Al₆GaAs₅Sb₂ (R3m) (+0.8% isotropic strain within the (0001) plane) was studied in PBEsol (remark: doubtful: the gap is so narrow that the bands may be crossed or inverted), where its calculated minimum direct band gap equals 0.097 eV.